Simulation summary

HgRhPd3La (R3m) was studied in LDA (VWN) (remark: doubtful: it includes the strain energy of another functional's geometry), where its mixing enthalpy with respect to F-43m LaPd4Hg and F-43m LaRh4Hg equals 25.21 meV/atom.